{"formula": "GeO4Zr", "sg": "C2/m", "case": "fixed ZrTiO4 cell", "xc": "HSE06 hybrid DFT", "calculated minimum direct band gap [eV]": 4.770}